First-principles data

| crystal | space group | functional | remark | result |
|---|---|---|---|---|
| orthorhombic Y₄CuS₃ | Cmmm, orthorhombic | Boltzmann equation in r2SCAN | without scattering by electrons; metallic, and in good metals electrons carry most of the heat; the lattice part leaves out scattering by electrons, so may be too high | ratio of the best direction's lattice thermal conductivity to the worst's at 300 K by the Boltzmann equation in r2SCAN 1.07; lattice thermal conductivity in its worst direction at 300 K by the Boltzmann equation in r2SCAN 13.02 W/(m K); mean lattice thermal conductivity in r2SCAN at 300 K 13.4 W/(m K) |
| PbSb2O6-type CaSb₂O₆ | P-31m, trigonal | Boltzmann equation in r2SCAN | - | ratio of the best direction's lattice thermal conductivity to the worst's at 300 K by the Boltzmann equation in r2SCAN 2.72; lattice thermal conductivity in its worst direction at 300 K by the Boltzmann equation in r2SCAN 6.12 W/(m K); mean width of the phonons, as a share of their frequency, in r2SCAN at 300 K 0.9 %; mean lattice thermal conductivity at 300 K by the Boltzmann equation in r2SCAN 13.15 W/(m K) |
| monoclinic Mg₆Se₅S | C2/m, monoclinic | Boltzmann equation in r2SCAN | - | ratio of the best direction's lattice thermal conductivity to the worst's at 300 K by the Boltzmann equation in r2SCAN 1.22; lattice thermal conductivity in its worst direction at 300 K by the Boltzmann equation in r2SCAN 4.69 W/(m K); mean width of the phonons, as a share of their frequency, at 300 K by the Boltzmann equation in r2SCAN 3.18 %; mean lattice thermal conductivity at 300 K by the Boltzmann equation in r2SCAN 5.13 W/(m K) |
| rhombohedral Bi₂Sb₂S₃ | R-3m, rhombohedral | Boltzmann equation in r2SCAN+rVV10 | without scattering by electrons | ratio of the best direction's lattice thermal conductivity to the worst's at 300 K by the Boltzmann equation in r2SCAN 6.47; lattice thermal conductivity in r2SCAN with dispersion forces at 300 K in the worst direction 0.51 W/(m K); mean lattice thermal conductivity at 300 K by the Boltzmann equation in r2SCAN 2.38 W/(m K) |
| orthorhombic Sr₂CuCoN₂ | Pmmm, orthorhombic | Boltzmann equation in r2SCAN | without scattering by electrons or spins | ratio of the best direction's lattice thermal conductivity to the worst's at 300 K by the Boltzmann equation in r2SCAN 5.53; lattice thermal conductivity in its worst direction at 300 K by the Boltzmann equation in r2SCAN 5.90 W/(m K); mean lattice thermal conductivity at 300 K by the Boltzmann equation in r2SCAN 20.28 W/(m K) |
| tetragonal ordered InSb₀.₇₅As₀.₂₅ | I-42m, tetragonal | Boltzmann equation in r2SCAN+rVV10 | without scattering by electrons | ratio of the best direction's lattice thermal conductivity to the worst's at 300 K by the Boltzmann equation in r2SCAN 1.10; lattice thermal conductivity in its worst direction at 300 K by the Boltzmann equation in r2SCAN 10.44 W/(m K); mean lattice thermal conductivity in r2SCAN with dispersion forces at 300 K 11.1 W/(m K) |
| monoclinic MgHg₂Te₃ | Cc, monoclinic | Boltzmann equation in r2SCAN+rVV10 | - | ratio of the best direction's lattice thermal conductivity to the worst's at 300 K by the Boltzmann equation in r2SCAN 1.20; lattice thermal conductivity in its worst direction at 300 K by the Boltzmann equation in r2SCAN 0.40 W/(m K); mean width of the phonons, as a share of their frequency, at 300 K by the Boltzmann equation in r2SCAN 7.62 %; mean lattice thermal conductivity at 300 K by the Boltzmann equation in r2SCAN 0.44 W/(m K) |
| MgCd2Te3 | Cc | Boltzmann equation in r2SCAN | - | ratio of the best direction's lattice thermal conductivity to the worst's at 300 K by the Boltzmann equation in r2SCAN 1.07; lattice thermal conductivity in its worst direction at 300 K by the Boltzmann equation in r2SCAN 3.86 W/(m K); mean width of the phonons, as a share of their frequency, at 300 K by the Boltzmann equation in r2SCAN 1.56 %; mean lattice thermal conductivity in r2SCAN at 300 K 4 W/(m K) |
| tetragonal CuMg₂InS₄ | I-42m, tetragonal | Boltzmann equation in r2SCAN | - | ratio of the best direction's lattice thermal conductivity to the worst's at 300 K by the Boltzmann equation in r2SCAN 1.34; lattice thermal conductivity in its worst direction at 300 K by the Boltzmann equation in r2SCAN 6.73 W/(m K); mean width of the phonons, as a share of their frequency, in r2SCAN at 300 K 2.4 %; mean lattice thermal conductivity at 300 K by the Boltzmann equation in r2SCAN 8.24 W/(m K) |
| tetragonal CuIn₃Sb₂Te₂ | P-4m2, tetragonal | Boltzmann equation in r2SCAN | without scattering by electrons | ratio of the best direction's lattice thermal conductivity to the worst's at 300 K by the Boltzmann equation in r2SCAN 1.32; lattice thermal conductivity in its worst direction at 300 K by the Boltzmann equation in r2SCAN 5.59 W/(m K); mean lattice thermal conductivity in r2SCAN at 300 K 6.79 W/(m K) |
| Y3RuO6 | R-3 | Boltzmann equation in r2SCAN | without scattering by spins | ratio of the best direction's lattice thermal conductivity to the worst's at 300 K by the Boltzmann equation in r2SCAN 1.34; lattice thermal conductivity in its worst direction at 300 K by the Boltzmann equation in r2SCAN 6.19 W/(m K); mean lattice thermal conductivity at 300 K by the Boltzmann equation in r2SCAN 7.61 W/(m K); mean lattice thermal conductivity in r2SCAN at 300 K in grains of 20 nm 2.78 W/(m K) |
| monoclinic La₂SnTe | C2/c, monoclinic | Boltzmann equation in r2SCAN+rVV10 | without scattering by electrons; metallic, and in good metals electrons carry most of the heat; the lattice part leaves out scattering by electrons, so may be too high | ratio of the best direction's lattice thermal conductivity to the worst's at 300 K by the Boltzmann equation in r2SCAN 1.17; lattice thermal conductivity in its worst direction at 300 K by the Boltzmann equation in r2SCAN 14.61 W/(m K); mean lattice thermal conductivity at 300 K by the Boltzmann equation in r2SCAN 16.07 W/(m K) |